Within DFT (PBEsol), Li₂CdZnP₂ (lithium cadmium zinc phosphide) (space group #160) (-2% biaxial strain parallel to (0001)) is found to have a V/N of 16.3 Å³/atom.